Simulation summary

At the HSE06 level, 2H-ScCuO2 (P63/mmc) (-0.75% uniaxial strain along [0001]) shows a theoretical bandgap of 3.71 eV. In the lab, unstrained ScCuO2 (phase not stated) shows an optical gap of 3.3 eV.
At the PET-OMat-S (machine-learned potential) level, La2FeGaC (No. 123) shows a lowest zone-centre optic mode frequency (negative when imaginary) of 53.96 cm^-1.
At the SevenNet-0 (machine-learned potential) level, beta1-K2UF6 shows a lowest zone-centre optic mode frequency (negative when imaginary) of 53.25 cm^-1.
According to r2SCAN, an isolated sheet of ordered BiOCl0.5Br0.5 (+2% equibiaxial in-plane strain) has an E_strain of 7.492 meV atom⁻¹ and an average in-plane stress (tensile positive) of 2.465 N/m.
According to PBEsol, Nb2Co5NiAl4 (I4/mmm) (remark: without LO-TO splitting) has a highest-frequency Γ mode without LO–TO splitting of 401 cm^-1.
According to SCAN, Hf3Sn (No. 221) has an E_form of -0.32 eV per atom.
According to GFN1-xTB (tight binding), Al5InNP3As2 (No. 6) has a Debye temperature from elastic constants of 333.6 K.
According to HSE06, Pt3Ag5 (No. 65) has a DOS near EF (about ±0.2 eV) of 0.350 states/eV per atom.
At the LDA level, infinite-layer SrCuO2 shows a DOS near EF (about ±0.2 eV) of 0.182 states/eV per atom and an average Fermi velocity of 6.654 10⁵ m/s.
At the HSE06 level, TiIr2Al5 (I4/mmm) shows a K0 of 152 GPa.
According to PET-MAD-S 1.6+D3(BJ) (machine-learned potential), Te2As2Se (No. 166) has a Voigt–Reuss–Hill shear modulus of 18.75 GPa, a VRH Young's modulus of 46.84 GPa, a single-crystal elastic constant C11 of 75.12 GPa, a single-crystal elastic constant C12 of 22.21 GPa, a single-crystal elastic constant C13 of 16.64 GPa and a single-crystal elastic constant C33 of 37.01 GPa.
According to HSE06, Os6BSi2 (No. 189) has a DOS near EF (about ±0.2 eV) of 0.478 states/eV per atom.